strontium copper oxide (Sr2CuO4) (#139), at p = 8 GPa; PBEsol (remark: without LO-TO splitting); highest phonon wavenumber at q = 0 (without LO–TO splitting): 638 cm-1
Sc-Li-Al compound Sc3LiAl2 (#123); HISS (remark: without LO-TO splitting); highest phonon wavenumber at q = 0 (without LO–TO splitting): 358 cm-1